Calculated properties

- ordered Ba0.5Ca0.5S (R-3m), biaxially strained by +0.8% in the (0001) plane: HSE06 lowest optical phonon at the zone centre (negative if imaginary) 104.3 cm⁻¹
- Na3TeF (Pm-3m): HSE06 computed band gap 3.19 eV